Calculated properties

Within HSE06@PBE, a monoclinic GaAl3N4(010) slab (Cm) (7.9 Å film) is found to have a VBM depth below vacuum of 6.57 eV.
Within HSE06@PBE, the (100) surface of LaAgOS (P4/nmm) (8.1 Å film) is found to have a VBM depth below vacuum of 4.73 eV.